Simulation summary

With r²SCAN, we obtain for B_C substitutional defect in the C core of a pure-edge Lomer dislocation in C1 Si1 (space group F-43m) (Burgers vector 1/2⟨110⟩, line along ⟨110⟩, glide plane (001), core structure: 5/7 ring, one defect per 12.3 Å of line) (remark: this method missed its lab check in Si; the crystal between the cell's cores is strongly sheared) a binding energy to the dislocation (positive = attractive) for a mid-gap Fermi level, charge state 0 at the core and -1 in the bulk of 1.07 eV, a dislocation binding energy of the defect with charge +1, positive if attractive of 1.98 eV, a dislocation binding energy of the defect with charge 0, positive if attractive of 1.51 eV and a dislocation binding energy of the defect with charge -1, positive if attractive of 1.06 eV.